DFT results

With r2SCAN meta-GGA, we obtain for Ta₃Co₇RuAl (P3m1) a calculated energy gap of 0.00 eV.
With MACE-MPA-0 (machine-learned potential), we obtain for HfTa₂N (Cmc2₁) (remark: doubtful: it relaxed to a cell whose proportions differ from the given one's by over 8%) a volume of 15.6 Å³/atom.
With HISS, we obtain for Ta₂CrOs (P4/mmm) an electronic density of states near the Fermi level (within about 0.2 eV) of 0.157 states/eV per atom, a Fermi-surface average of vF of 5.032 10⁵ m/s, a polycrystalline shear modulus in the Voigt-Reuss-Hill approximation of 150.1 GPa, an aggregate Young's modulus Y (VRH) of 384.8 GPa, an elastic tensor component C11 of 575.2 GPa and an elastic tensor component C12 of 149.3 GPa.
With Tersoff (force field), we obtain for BC8 silicon (remark: without LO-TO splitting) a highest-frequency Γ mode without LO–TO splitting of 516 cm-1. As measured, Si (diamond, Fd-3m) has a highest zone-centre phonon of 521 cm⁻¹ (Raman scattering).